Simulation summary

* a regular Al-O bond near the interface of amorphous Al2O3 on monolayer MoS2, 2.1 Å into the amorphous Al2O3 from interface 1, total charge 0, reaction: among the atoms of Al-O + HF, a step that breaks Al-O, Al-O, Al-O and O-H and forms Al-O, Al-O and O-H: RPBE (remark: one path at one site in one model; may include a change elsewhere in the stack; not checked against measurements) energy of the initial state relative to the neutral site alone and HF in the gas 0.77 eV, energy of the final state relative to the neutral site alone and HF in the gas 0.46 eV
* amorphous SiO2 slab carrying 4.1 F atoms per nm² of surface, etch step (*O)SiF3 + CH3F(g) → *OCH3 + SiF4(g) (CH3F breaking the last Si-O back bond; once the site has reacted with 2 HF), Si center with bond distances of 1.56, 1.57 and 1.57 Å to F and 1.60 Å to O before reaction, 1.60 Å bond cleaved, 1.45 nm² simulation cell: r2SCAN+rVV10 (remark: one edge is a state of the slab's back; one patch of a glass that a learned potential made; one site of one small amorphous model; the surface is metastable, as it has a lower form) calculated gap of the thin slab with its surface states (before the step) 6.56 eV, calculated gap of the thin slab with its surface states (at the transition state) 2.81 eV, calculated gap of the thin slab with its surface states (after the step, with any gaseous product gone) 5.96 eV